Calculated properties

r²SCAN predicts that W on a lattice site in cubic diamond (C) (spin state with total moment 0 μB for defect charge +2 and 1 μB for defect charge +1) (remark: one charge would lose its carrier to a band; such values missed their lab check) has a ΔE$_{rel}$ at q = +2, initial geometry q = +1 of 0.81 eV, a Huang–Rhys factor in charge state +2, starting from the geometry of charge state +1 of 27, a ħω_eff, charge state q = +2, along the +2/+1 configuration coordinate of 31 meV, a ΔE$_{rel}$ at q = +1, initial geometry q = +2 of 0.87 eV, a Huang–Rhys factor in charge state +1, starting from the geometry of charge state +2 of 39 and a ħω_eff, charge state q = +1, along the +2/+1 configuration coordinate of 23 meV.

ωB97M-V//r²SCAN+rVV10 predicts that the reaction Hf(dmae)* + 3 F* → Hf vacancy + HfF3(dmae)(g) (dmae = 2-dimethylaminoethoxide) at a top Hf atom (originally bonded to 6 F; already out on the surface, 6.3 Å from its lattice site) on fluorinated monoclinic HfO2(-111), with 18.3 F per nm² (in a rebuilt form of the surface, 1.31 nm² cell) (remark: not checked against measurements; the surface has many rebuilt forms, and lower ones may exist; the surface is metastable, as it has a lower form) has an energy to desorb the etch product of 3.08 eV.

r²SCAN gives a Nb dopant on a Si site in cubic CoSi$_{2}$ [Fm-3m] a Bader charge on Nb of 1.26 e, an atomic magnetic moment of niobium of 0 μ_B, a defect relaxation volume of 8.8 Å3, a minimum Nb-Co distance of 2.36 Å and a minimum Nb-Si distance of 2.72 Å.

PBEsol predicts that the band of the rock of CH3 bonded to N (the highest in wavenumber of 3 such; one mode per cell) at the reacting site after the step SiMe3(NMe2) → SiMe3* + NMe2* on bare W(110) surface (1.1 nm² surface cell) (remark: such values missed their lab check in r2SCAN+rVV10; the product may have lower forms) has a harmonic vibrational wavenumber ν̃ of 1140 1/cm.

RPBE//rev-vdW-DF2 predicts that the reaction Al(CH3)3* → Al(CH3)2* + CH3* on Al/Co-terminated CoAl(110) precovered with 3.3 PF3 per nm² (0.91 nm² cell) (remark: it may split as it lands; no saddle, as the path falls straight to the products; DFT didn't follow the whole path; the reactant is unbound in this method, so this means little) has a barrier along the proposed path, relative to the adsorbed reactant of 0.01 eV.

r²SCAN+rVV10 gives Y-Mo co-doped m-Hf$_{0.5}$Zr$_{0.5}$O$_{2}$ (P21/c), 12.5 cat% Y and 6.25 cat% Mo (zero external stress, random alloy modelled by one Hf$_{13}$Zr$_{13}$Y$_{4}$Mo$_{2}$O$_{64}$ SQS) an effective coordination number of yttrium of 6.7, an average bond distance of Y to its bonded neighbors of 2.254 Å, an effective coordination number of hafnium of 6.7, an average bond distance of Hf to its bonded neighbors of 2.129 Å, an effective coordination number of zirconium of 6.6 and an average bond distance of Zr to its bonded neighbors of 2.139 Å.

RPBE//rev-vdW-DF2 gives the reaction Ir(cod)(Cp)* + O* → Ir(cyclo[CCHCHCHCH])(cod)* + OH* on Ir(111) precovered with 7.4 O per nm² (1.61 nm² cell, cod: 1,5-cyclooctadiene) (remark: a lower path, on which other bonds change too, may exist) an E$_{a}$ relative to separately adsorbed reactants of 0.81 eV.

r²SCAN gives Be on Ga's site next to a vacancy of O in beta-Ga2O3 [C2/m] (charge +1, at a 4-fold site of Ga and a 3-fold site of O, Cs symmetry, atom: the defect's Be, with 3 O as neighbours) an on-site IFC along the stiffest principal axis (rest of the lattice fixed) of 22.2 eV/Å², a self-force constant along the middle principal axis with the rest of the lattice frozen of 20.7 eV/Å² and a self-force constant along the softest principal axis with the rest of the lattice frozen of 7.59 eV/Å².

r²SCAN predicts that monoclinic (P21/c) HfO2 with Ba on 6.25% of the cation sites and compensating vacancies on 3.12% of the O sites (clamped to the polar phase's (001) plane at -2% biaxial strain, in its own lowest orientation, one quasi-random Hf30Ba2O62 cell) (remark: not checked against measurements; the monoclinic phase is strongly distorted) has a ΔE relative to the polar Pca2_1 film of 0.4 meV per formula unit.

HSE06 on r²SCAN geometries gives a Zn atom (neighbours O at 1.93, 1.95 and 1.96 Å; H at 1.73 Å; nearest metal Zn at 3.00 Å; 1.73 Å from the defect) at an O vacancy holding one H (charge -1; as H on metal; the missing O was bonded to 2 In and 2 Zn; nearest metals Zn at 2.0 Å, In at 2.0 Å, Zn at 2.2 Å, In at 2.4 Å and Zn at 3.1 Å) in non-crystalline In–Ga–Zn oxide with [In]:[Ga]:[Zn] = 5:1:6 (remark: such values missed their lab check; a learned potential made the glass; it may ionize in a larger cell; metals trap two of the electrons, and in HSE06 such forms are almost never as stable as charge +1) a zinc-67 quadrupolar coupling C_Q of 20.1 MHz and an asymmetry parameter η of the electric field gradient tensor of 0.10.

ωB97M-V//ωB97X-D3(BJ) gives gaseous InF3(CO) (name: carbonyltrifluoroindium) an adiabatic minus vertical energy of the anion (relaxed anion is a loose complex of fragments) of -1.57 eV.

r²SCAN+rVV10 predicts that the reaction Si-O + HBr → Si-Br + H-O of one molecule with one Si-O bond in SiOCN glass (H atomic fraction 11%, model stoichiometry Si$_{40}$O$_{40}$N$_{18}$C$_{10}$H$_{14}$) (at a typical Si–O–Si linkage of 120°, breaking bond 1.62 Å, target Si bonded to 3 O and 1 N, leaving O to 2 Si) (remark: the glass is a bond-switching model; the attacked bond doesn't fully break) has a ZPE(products) − ZPE(free reactant molecule) − ZPE(empty glass) of 0.14 eV.